Computed values

PBEsol on HSE06 geometries run on Si, Tc in an interstitial position, -1 charge state, spin-1, nearly tetrahedral (Td) (remark: sensitive to the k-mesh) finished: combined contribution of all silicon atoms to the net spin magnetisation = 1.53 electrons, combined contribution of all technetium atoms to the net spin magnetisation = 0.47 electrons